Simulation summary

Bi2IrTe5 in C2/m by r²SCAN+rVV10 => total magnetic moment per atom 0.00 μ_B/atom
monoclinic NiFeAl₂S₅ in C2, #5 by r²SCAN+rVV10 => total magnetic moment per atom 0.00 μ_B/atom